Computed values

Q: What does PBEsol on HSE06 geometries give for interstitial N in zinc-blende GaAs (F-43m) (charge 0, spin 1/2, about C2v symmetry, nucleus: As with 4 Ga at 2.43 to 2.46 Å, 3.67 Å from the atom with the most spin, mean of 4 alike) (remark: the isotropic part lacks core polarization; in a test radical the isotropic part was over 25% off the all-electron value)?
A: The isotropic ⁷⁵As hyperfine coupling a is 38.0 MHz and the axial ⁷⁵As hyperfine coupling b (A∥ = a + 2b) is 8.12 MHz.